bare C54-phase TiSi2(001), Cl atom (bonded to Ti of the surface; one of 2 alike) of reacted SOCl2 (split into S (on Si and Ti), O (on Si and Ti) and 2 × Cl (on Ti)), surface coverage 0.64 nm⁻² by r²SCAN ΔSCF on r²SCAN+rVV10 geometries (remark: not checked against measurements; the thin slab distorts; the surface is metastable, as it has a lower form; other products may be lower) => Cl 2p3/2 binding energy shift relative to Cl bonded to S in gas-phase SOCl2 (work function of the adsorbate-free surface added) -4.72 eV, Cl 2p3/2 BE shift, initial-state part (adsorbate-free surface WF added, reference: Cl bonded to S in gas-phase SOCl2) -2.26 eV, electronic relaxation part of the work-function-corrected chlorine 2p3/2 XPS shift vs. Cl attached to S in SOCl2 vapour (Φ of the adsorbate-free surface added) -2.46 eV
clean (10-10) surface of β-Si3N4, Cl atom (bonded to Si; one of 3 alike) of intact adsorbed SiCl4, surface coverage 0.76 nm⁻² by HSE06 ΔSCF on r²SCAN+rVV10 geometries (remark: not checked against measurements; at best metastable, as a reacted form is lower) => Cl 2p3/2 core-electron binding energy shift (ΔCEBE) relative to Cl bound to Si in an isolated SiCl4 molecule 0.04 eV
AlN(10-10), with one OH on each top Al and one H on each top N, Cl atom (in Cl5Si2; bonded to Si; one of 5 alike) of the adsorbed product of the step O-H* + Si2Cl6 → O-Si(SiCl3)Cl2* + HCl (SiCl3 = trichlorosilyl), coverage 1.08 per nm² by r²SCAN ΔSCF on r²SCAN+rVV10 geometries (remark: not checked against measurements; the surface is metastable, as it has a lower form; the product may have lower forms) => Cl 2p3/2 core-electron binding energy shift (ΔCEBE) relative to Cl bound to Si in an isolated Si2Cl6 molecule -1.62 eV, initial-state contribution to the Cl 2p3/2 core-level shift relative to Cl bonded to Si in gas-phase Si2Cl6 -0.61 eV, screening contribution to the Cl 2p3/2 binding energy shift with respect to Cl bound to Si in gaseous Si2Cl6 -1.01 eV
W(110) with one threefold-site O atom per two top-layer W atoms (2×1 periodicity), Cl atom (in Cl3Hf; bonded to Hf, and to 2 W of the surface) of the adsorbed product of the step HfCl4 → HfCl3* + Cl*, surface coverage 0.88 nm⁻² by r²SCAN ΔSCF on r²SCAN+rVV10 geometries (remark: not checked against measurements; the product may have lower forms) => Cl 2p3/2 binding energy shift relative to Cl bonded to Hf in gas-phase HfCl4 (work function of the adsorbate-free surface added) -2.09 eV, Cl 2p3/2 BE shift, initial-state part (adsorbate-free surface WF added, reference: Cl bonded to Hf in gas-phase HfCl4) 0.53 eV, electronic relaxation part of the work-function-corrected chlorine 2p3/2 XPS shift vs. Cl attached to Hf in HfCl4 vapour (Φ of the adsorbate-free surface added) -2.62 eV